First-principles data

SOGGA11 run on Mg4SnSiO8 (F-43m) finished: formation energy = -2.08 eV/atom
LDA run on CoAgSn₄ (P4/mmm, no. 123) finished: formation energy = -0.05 eV/atom
LAK run on Cs₄Au₂SbP (Amm2, no. 38) finished: formation energy = -0.66 eV/atom
r2SCAN run on In4PAs3 (Amm2) finished: formation energy = -0.38 eV/atom
HSE06 run on Be₃Hg₂SSe₄ (R3m, no. 160) finished: formation energy = -0.57 eV/atom
LDA run on RbY₂TlTe₄ (P6̄m2, no. 187) (remark: doubtful: it includes the strain energy of another functional's geometry) finished: formation energy = -1.19 eV/atom
AM05 run on Pd2Cd5Ag (Cmmm) (remark: doubtful: it includes the strain energy of another functional's geometry) finished: formation energy = -0.22 eV/atom
LDA run on AgCo₇ (P4/mmm, no. 123) (remark: doubtful: it includes the strain energy of another functional's geometry) finished: formation energy = 0.20 eV/atom
r²SCAN+D3(BJ) run on Ag₅In (R32, no. 155) finished: formation energy = -0.04 eV/atom
optPBE-vdW run on Pt₆Ge₂Si (P6̄2m, no. 189) finished: formation energy = -0.40 eV/atom
HSE06 run on Ti₅Cu (Cmmm, no. 65) (remark: doubtful: it includes the strain energy of another functional's geometry) finished: formation energy = 0.11 eV/atom
r2SCAN run on YScTi (I4mm, no. 107) finished: formation energy = 0.19 eV/atom
PET-MAD-S 1.6 (machine-learned potential) run on TiNbCN (I4̄m2, no. 119) finished: formation energy = -1.25 eV/atom
AM05 run on YPt₂Cu (P4/mmm, no. 123) finished: formation energy = -0.79 eV/atom
RPA@r²SCAN run on CsLiHgSe2 (I-4m2) finished: formation energy = -1.05 eV/atom
PBEsol run on Fe3PtNi2 (P3m1) finished: formation energy = 0.05 eV/atom
PBEsol run on BaSr2Zn3O6 (C2) finished: formation energy = -2.12 eV/atom
r²SCAN+rVV10 run on Pt₃Au (P4/mmm, no. 123) finished: formation energy = 0.04 eV/atom
r2SCAN run on Na₃TaSe₂S₂ (Fmm2, no. 42) finished: formation energy = -1.23 eV/atom
LDA run on Nb3Rh (Fm-3m) finished: formation energy = -0.22 eV/atom
PBEsol run on Ni₂Au (I4/mmm, no. 139) finished: formation energy = 0.11 eV/atom
SevenNet-l3i5 (machine-learned potential) run on La₂Ni₂Ga (Immm, no. 71) finished: formation energy = -0.50 eV/atom
HSE06 run on SrCa₂LaRu (P4/mmm, no. 123) finished: formation energy = -0.05 eV/atom
optB86b-vdW run on Nb₆Mn₄AgPd (I4/mmm, no. 139) finished: formation energy = -0.07 eV/atom